## PaRh2Pt (P4/mmm)
r2SCAN results
nearest neighbours (Pa–Rh): 2.85 Å
nearest neighbours (Rh–Pt): 2.85 Å

## AgVF6 (P42/mcm)
r2SCAN results
nearest neighbours (V–F): 1.79 Å
nearest neighbours (Ag–F): 2.35 Å

## Zn3GaAl (C2/m)
r2SCAN results
nearest neighbours (Zn–Zn): 2.56 Å
nearest neighbours (Zn–Al): 2.62 Å
nearest neighbours (Ga–Ga): 2.63 Å

## Tl5SbS6 (C2/m)
r²SCAN+rVV10 results
nearest neighbours (Tl–S): 2.74 Å
nearest neighbours (Sb–S): 2.76 Å

## Fe2Rh5Sn (Pbam)
r2SCAN results
nearest neighbours (Fe–Rh): 2.57 Å
nearest neighbours (Rh–Sn): 2.62 Å
nearest neighbours (Rh–Rh): 2.67 Å

## Ba6Sr8Ir (R-3)
r2SCAN results
nearest neighbours (Sr–Ir): 2.95 Å
nearest neighbours (Sr–Sr): 4.15 Å
nearest neighbours (Ba–Ba): 4.35 Å

## RuRhPt2 (Cm)
r2SCAN results
nearest neighbours (Ru–Rh): 2.66 Å
nearest neighbours (Rh–Pt): 2.68 Å
nearest neighbours (Ru–Pt): 2.70 Å

## Rb2AuF (Pnma)
r²SCAN+rVV10 results
nearest neighbours (Rb–F): 2.67 Å
nearest neighbours (Rb–Au): 3.45 Å

## Sc2RuZnC (P4/mmm)
r2SCAN results
nearest neighbours (Ru–C): 1.93 Å
nearest neighbours (Sc–C): 2.27 Å
nearest neighbours (Sc–Zn): 2.98 Å

## MnTaV2O8 (Cmmm)
r²SCAN+U results
nearest neighbours (V–O): 1.88 Å
nearest neighbours (Mn–O): 1.95 Å
nearest neighbours (Ta–O): 1.95 Å

## CsAgPS3 (C2/m)
r²SCAN+rVV10 results
nearest neighbours (P–S): 1.99 Å
nearest neighbours (Ag–S): 2.36 Å
nearest neighbours (Cs–S): 3.56 Å

## MnIr5 (Amm2)
r2SCAN results
nearest neighbours (Ir–Ir): 2.68 Å
nearest neighbours (Mn–Ir): 2.69 Å

## Sc11Sb3O24 (P1)
r2SCAN results
nearest neighbours (Sb–O): 1.94 Å
nearest neighbours (Sc–O): 2.00 Å

## IrPd2Zn3 (P4/mmm)
r2SCAN results
nearest neighbours (Ir–Zn): 2.59 Å
nearest neighbours (Pd–Zn): 2.61 Å

## Y3Cu3Ga8 (Immm)
r2SCAN results
nearest neighbours (Cu–Ga): 2.51 Å
nearest neighbours (Y–Ga): 3.00 Å

## ZrPd2Pt5 (I4/mmm)
r2SCAN results
nearest neighbours (Pd–Pt): 2.78 Å
nearest neighbours (Pt–Pt): 2.80 Å
nearest neighbours (Zr–Pt): 2.80 Å

## BaNi2Sb2 (P21/m)
r2SCAN results
nearest neighbours (Ni–Sb): 2.57 Å
nearest neighbours (Ba–Ni): 3.29 Å

## La3Ga2CrO9 (P-3m1)
r²SCAN+U results
nearest neighbours (Cr–O): 1.94 Å
nearest neighbours (Ga–O): 1.94 Å
nearest neighbours (La–O): 2.73 Å

## Sr2Ag3Zn4In (P-4m2)
r2SCAN results
nearest neighbours (Ag–Zn): 2.60 Å
nearest neighbours (Zn–In): 2.72 Å
nearest neighbours (Sr–Zn): 3.40 Å

## CsH2I (Pmmn)
r²SCAN+rVV10 results
nearest neighbours (H–H): 0.75 Å
nearest neighbours (H–I): 3.09 Å
nearest neighbours (Cs–H): 3.24 Å

## Mn2O(PO4) (Pnma)
r²SCAN+U results
nearest neighbours (P–O): 1.50 Å
nearest neighbours (Mn–O): 1.91 Å

## LiBi2IrO6 (P21/c)
r2SCAN results
nearest neighbours (Ir–O): 1.91 Å
nearest neighbours (Li–O): 2.09 Å
nearest neighbours (Bi–O): 2.28 Å

## NbCrB2 (Amm2)
r2SCAN results
nearest neighbours (B–B): 1.80 Å
nearest neighbours (Cr–B): 2.24 Å
nearest neighbours (Nb–B): 2.33 Å

## Na2Li2NiF6 (P-31m)
r²SCAN+U results
nearest neighbours (Li–F): 2.01 Å
nearest neighbours (Ni–F): 2.03 Å
nearest neighbours (Na–F): 2.28 Å